{"formula": "K2BiF5", "sg": "Pnma", "xc": "DFT-HSE06", "calculated minimum vertical gap between the valence and conduction bands [eV]": 6.19, "calculated E_gap with SO coupling [eV]": 5.50, "calculated Eg^dir (with SOC) [eV]": 5.50}